We ran strained cells' levels (r²SCAN, without spin-orbit coupling) on chalcopyrite copper gallium diselenide in I-42d (temperature: 300, bands: hse06, carriers: electrons, doping: 19) and found that its conduction-band deformation potential is 6.5 eV.
When the (201) surface of Bi3Se4Br in C2/m is calculated with r²SCAN+rVV10, the surface energy γ is 0.26 J m⁻².